Calculated properties

Ag4Mn3V5S16 (space group P1, No. 1) by r²SCAN+rVV10 => density 4.37 g/cm³, energy above competing phases 1 meV/atom, cohesive energy 4.31 eV/atom, states at Fermi level 0.31 per eV per atom
BeAl2SiN4 (space group I-4, No. 82) by r2SCAN meta-GGA => magnetic moment 0.00 μB per atom
TaMnSi2 (space group Immm, No. 71) by r2SCAN meta-GGA => largest atomic moment 1.92 μB, magnetisation 0.00 T, size of the spin polarisation at Fermi level 0.00 %, lead of parallel spins over the best other order -18 meV per magnetic atom
BiAlRuTe5 (space group P-3m1) by r²SCAN+rVV10 (remark: the magnetic order is undecided) => largest atomic moment 0.06 μB, magnetisation 0.00 T, size of the spin polarisation at Fermi level 4 %, lead of parallel spins over the best other order 0.0 meV per magnetic atom
Ti2VSiP5 (space group Pmn2_1, No. 31) by r²SCAN+rVV10 => calculated band gap 0.00 eV
MgRu2O5 (space group Cmcm, No. 63) by r2SCAN meta-GGA => density 5.36 g/cm³, energy above competing phases 168 meV/atom, cohesive energy 5.03 eV/atom
Mn8B (space group Fm-3m) by r2SCAN meta-GGA => volume 12.9 Å³ per atom
LaCeAl2O6 (space group I-42m) by r2SCAN meta-GGA => formation energy -3.59 eV per atom
SrGa2Sn3 (space group C2/m, No. 12) by r2SCAN meta-GGA => density 5.63 g/cm³, energy above competing phases 66 meV/atom, cohesive energy 3.16 eV/atom, states at Fermi level 0.11 per eV per atom
Ba3Mn4Zn4As4Te5 (space group I-4m2, No. 119) by r²SCAN+rVV10 => formation energy -0.85 eV per atom
La2MnGa10 (space group I4/mmm, No. 139) by DFT (PBEsol) => magnetic moment 0.18 μB per atom
BaNi2Cu2Au2ZnSn2 (space group Immm, No. 71) by r2SCAN meta-GGA => density 9.42 g/cm³, energy above competing phases 52 meV/atom, cohesive energy 3.73 eV/atom, states at Fermi level 0.46 per eV per atom
Ca3Zn2S5 (space group Pnma, No. 62) by r2SCAN meta-GGA => formation energy -1.80 eV per atom
Mn2VS4 (space group P-1) by r²SCAN+rVV10 => formation energy -1.08 eV per atom
Mg2Pd6Pt (space group P4_2/mnm, No. 136) by r2SCAN meta-GGA => formation energy -0.44 eV per atom
Cu3Co9O16 (space group P-4m2, No. 115) by r²SCAN+U => volume 9.3 Å³ per atom